Calculations on a surface Zr atom (bonded to 6 O, and to F of the adsorbate; 1.5 Å below the adsorbate-free surface's top heavy atom) beside intact adsorbed ClF3 on monoclinic ZrO2(-111) hydroxylated to 4.5 bridged OH groups/nm² (adsorbate coverage of 0.75 per nm²) with HSE06 ΔSCF on r²SCAN+rVV10 geometries (remark: its lab check passed, but had no case like this; its calibration, in a metal, may not carry over; at best metastable, as a reacted form is lower; less sure for a transition metal in a compound) yield a Zr 3d5/2 binding energy (referenced to the vacuum level of the adsorbate-free surface, calibrated to one measured line) of 186.07 eV.